Computed values

With DFT-PBE, we obtain for ZnMn3Te4 [P-3m1] (on the lattice of CdMn3Te4) a net magnetization of 1.62 Bohr magnetons per atom.
Calculations on VMoS2Se2 [P3m1] with PBE+D3(BJ) yield a net magnetization of 0.13 Bohr magnetons per atom.